Simulation summary

Compound	Case	Method	Remark	¹⁷O NMR quadrupolar coupling parameter C_Q [MHz]	EFG asymmetry parameter η
amorphous InGaZnO4	O atom (bonded to 1 In and 3 Ga; to 1 In and 2 Ga without the defect; 3.92 Å from the defect) at an O vacancy holding two H (charge +2; as one H on metal and a hydroxyl; the missing O was bonded to 2 Ga and 1 Zn; nearest metals Ga at 2.0 Å, Zn at 2.1 Å, Ga at 2.5 Å, Ga at 3.1 Å and In at 3.4 Å)	r²SCAN	such values missed their lab check; a learned potential made the glass	-1.26	0.64